DFT results

Q: What does HSE06 give for Rb2NaScCl6 (Fm-3m) (remark: doubtful: two programs disagree under PBEsol)?
A: The median photon energy hν for optical transitions is 11.24 eV.

Task: estimate the r²SCAN result for CuAlO₂ (R3̄m).
Answer: median photon energy hν for optical transitions 7.958 eV

Task: estimate the r²SCAN result for ordered Mg₀.₂₅Cd₀.₇₅O (I4/mmm).
Answer: median photon energy hν for optical transitions 6.663 eV

Q: What does PBEsol give for SrHgF₄ (P4/mmm) (same cell size and shape as CaHgF₄)?
A: The median photon energy hν for optical transitions is 11.77 eV.

Q: What does LAK give for α-NaAlO₂?
A: The median photon energy hν for optical transitions is 13.59 eV.

Task: estimate the r²SCAN result for YRbO₂ (R3̄m).
Answer: median photon energy hν for optical transitions 9.139 eV

Q: What does PBEsol give for Mg5CdO6 (P-6m2)?
A: The median photon energy hν for optical transitions is 8.786 eV.

Task: estimate the mBJ result for Mg₅ZnO₆ (P6̄m2).
Answer: median photon energy hν for optical transitions 13.22 eV